half-Heusler ScPtSb | HSE06 with spin-orbit coupling | HSE06+SOC band gap 0.79 eV | signed inversion gap at the HSE06 level (positive if normal, negative if inverted) 1.21 eV | HSE06 topological band gap 0.00 eV
SrBi2Te4 (R-3m) | HSE06 with spin-orbit coupling | HSE06+SOC band gap 0.10 eV | signed inversion gap at the HSE06 level (positive if normal, negative if inverted) -0.27 eV
HgSnI2 (P-3m1) | HSE06 with spin-orbit coupling | HSE06+SOC band gap 0.13 eV | signed inversion gap at the HSE06 level (positive if normal, negative if inverted) 0.13 eV | HSE06 topological band gap 0.00 eV
CsAg2As (R-3m) | HSE06 with spin-orbit coupling | HSE06+SOC band gap 0.00 eV
CaAgBi (Pnma) | HSE06 with spin-orbit coupling | HSE06+SOC band gap 0.10 eV | signed inversion gap at the HSE06 level (positive if normal, negative if inverted) -0.54 eV | HSE06 topological band gap 0.10 eV
PbSnI2 (R-3m) | HSE06 with spin-orbit coupling | HSE06+SOC band gap 0.35 eV | HSE06 topological band gap 0.35 eV
SrPb2Sb2 (P-3m1) | HSE06 with spin-orbit coupling | HSE06+SOC band gap 0.11 eV | signed inversion gap at the HSE06 level (positive if normal, negative if inverted) -0.15 eV | HSE06 topological band gap 0.11 eV
La2GeI2 (R-3m) | HSE06 with spin-orbit coupling | HSE06+SOC band gap 0.62 eV | signed inversion gap at the HSE06 level (positive if normal, negative if inverted) 0.75 eV | HSE06 topological band gap 0.00 eV
ilmenite silver bismuthate | HSE06 with spin-orbit coupling | HSE06+SOC band gap 0.00 eV | HSE06 topological band gap 0.00 eV
WI5Br (C2/m) | HSE06 with spin-orbit coupling | HSE06+SOC band gap 0.00 eV | signed inversion gap at the HSE06 level (positive if normal, negative if inverted) -0.23 eV | HSE06 topological band gap 0.00 eV
Tl5SbO4 (P2/m) | HSE06 with spin-orbit coupling | HSE06+SOC band gap 0.00 eV | HSE06 topological band gap 0.00 eV
ScOs2Sb (Fm-3m) | HSE06 with spin-orbit coupling | HSE06+SOC band gap 0.00 eV | signed inversion gap at the HSE06 level (positive if normal, negative if inverted) -0.07 eV | HSE06 topological band gap 0.00 eV